Sn4ZnTe5 (I4); GGA-PBEsol; energy of formation -0.2 eV/atom
tetragonal HfIrGa5 (P4/mmm, #123); r²SCAN; energy of formation -0.4 eV/atom
monoclinic CdSnGeZnO4 (Pm, #6); RPA@r²SCAN; energy of formation -1.3 eV/atom
cubic VCu3 (Fm-3m, #225); AM05; energy of formation 0.2 eV/atom